Calculated properties

With r2SCAN, we obtain for the (001) surface of HfZr₄C₄N (I4/mmm) (11.6 Å thick film) a surface energy of 1.8 J/m2.